Crystal & Space group & Case & Theory & Remark & Result \\
\hline
WF6 on fluorinated m-HfO2(001) (7.6 bridging F/nm²) & - & non-dissociative adsorption, θ = 0.95 nm⁻² & HSE06-D3//r2SCAN+rVV10 & not checked against measurements; one of several forms of this termination; the surface is metastable, as it has a lower form & binding energy to the surface (negative if bound) -1.30 eV \\
zinc-blende Ge0.5Si0.5 & No. 216 & Be on the Si site, modeled as ordered, q = -2 defects at 1E20/cm³, 300 K, single-mode relaxation-time approximation, no phonon scattering by electrons or holes & PBEsol (partly with r2SCAN force constants) + T-matrix and Boltzmann transport & the same calculation in r2SCAN missed its lab check on dopants that give free carriers; the change in the bonds probably reaches beyond the atoms calculated; the real, disordered material conducts heat much less well & frequency below which phonons contribute 50% of κL 1.7 THz; mean free path below which phonons carry 50% of the heat 870 nm \\